Computed values

When a neutral lead monovacancy (V$_{\mathrm{Pb}}$) in monoclinic Pb$_2$HgS$_2$I$_2$ (C2/m) (35-atom simulation cell, with respect to the elemental phases) is calculated with LDA (remark: doubtful: it includes the strain energy of another functional's geometry), the ΔE$_f$ is 3.56 eV. We ran r²SCAN+SOC on a neutral indium antisite on the antimony site (In$_{\mathrm{Sb}}$) (next to 4 In) in orthorhombic ordered In$_{0.5}$Ga$_{0.5}$P$_{0.5}$Sb$_{0.5}$ (Pmm2) (32-atom simulation cell, with respect to the elemental phases) (remark: doubtful: it includes the strain energy of another functional's geometry) and found that its ΔE$_f$ is 0.96 eV.